formula, symmetry, system, functional, remark, "b(⁹¹Zr) (axial hf coupling, A∥ = a + 2b) [MHz]"
monoclinic O2Zr, P21/c, "Ba-on-Zr substitution (Ba(Zr)), charge -1, spin 1/2, about C1 symmetry, nucleus: Zr with 7 O at 1.99 to 2.36 Å, 2.29 Å from the atom with the most spin", PBEsol on HSE06 geometries, this charge is never the stable one; the isotropic part lacks core polarization, -0.22